crystal; symmetry; functional; volume [Å³ per atom]
Nb3FeCu; Fmmm; DFT-PBEsol; 15.5